Simulation summary

1. triclinic C10H28Co2N2O18 (P-1): hybrid DFT (HSE06) computed band gap 4.95 eV
2. cubic InPdMgY (F-43m): DFT (r2SCAN) Y 4d PDOS at EF (states/eV/Y atom) 0.90, Pd 4d PDOS at EF (states/eV/Pd atom) 0.32, In 5s PDOS at EF (states/eV/In atom) 0.025, In 5p PDOS at EF (states/eV/In atom) 0.53
3. monoclinic CoYSi2 (P2_1/m): DFT (r2SCAN) Y 4d PDOS at EF (states/eV/Y atom) 0.47, Co 3d PDOS at EF (states/eV/Co atom) 0.49, Si 3p PDOS at EF (states/eV/Si atom) 0.18
4. orthorhombic CrFeMgO4 (Imma): hybrid DFT (HSE06) maximum absolute local magnetic moment on Fe (atomic-sphere integration) 4.05 μB, maximum absolute local magnetic moment on Cr (atomic-sphere integration) 2.48 μB, maximum absolute local magnetic moment on O (atomic-sphere integration) 0.20 μB
5. tetragonal NiLaBC (P4/nmm): DFT (r2SCAN) G 65.6 GPa, Young's modulus 170 GPa, transverse contraction ratio 0.30, mass per unit volume 6.60 g cm⁻³, inverse volume compressibility 141 GPa, universal anisotropy index A^U 0.27
6. W2FeIr9 (P4/mmm): DFT (r2SCAN) DOS at EF with SOC 0.38 per eV per atom, cohesive energy with SOC 6.73 eV per atom
7. tetragonal Ag3CuMg4 (P4/mmm): DFT (r2SCAN) elastic tensor component C11 94.3 GPa, elastic tensor component C12 59.0 GPa, elastic tensor component C13 63.5 GPa, elastic tensor component C33 89.7 GPa, elastic tensor component C44 57.6 GPa, elastic tensor component C66 55.9 GPa
8. tetragonal FeHfGe (P4/nmm): DFT (r2SCAN) mean atomic volume 15.9 Å³/atom